Calculated properties

1. PtPd₂Ag₃ [P3̄m1, trigonal], point defect Cu_Pd (next to 6 Ag and 6 Pd), doped with 8.33% copper: r2SCAN a-axis lattice constant 5.651 Å, c-axis lattice parameter 6.927 Å, average distance from the dopant site to its 12 nearest neighbors 2.800 Å, per-atom volume change ΔV/V0 -0.431 %
2. SnO [P212121]: EV93 calculated minimum direct band gap 1.003 eV; vs lab value: SnO (P4/nmm): smallest direct gap 2.27 eV
3. Sr₆RhGa₂ [P31m, trigonal], point defect In_Ga, 1/6 substitution: r2SCAN a-axis lattice constant 8.993 Å, c-axis lattice parameter 4.442 Å, average distance from the dopant site to its 9 nearest neighbors 3.550 Å, per-atom volume change ΔV/V0 1.240 %
4. Pt6NiZn2 [Fmmm], (010) surface, 11.2 Å film: r2SCAN net spin moment 0.21 μ_B/atom
5. Zr5Ru [C2/m], Ti substituting for Zr (13-fold site), 1 in 30: rev-vdW-DF2 (remark: doubtful: it includes the strain energy of another functional's geometry) substitution energy 0.26 eV
6. RbNaCuAs [P21/m]: r2SCAN volume 27.6 Å³ per atom
7. ZnVF5 [C2/c], neutral Zn interstitial, 28-atom cell: PBEsol calculated largest Eg near the Fermi energy 0.388 eV, calculated energy gap between occupied and unoccupied states 0.000 eV
8. L12 Ni₃Al(311), 6.4 Å thick film: LDA work function 4.82 eV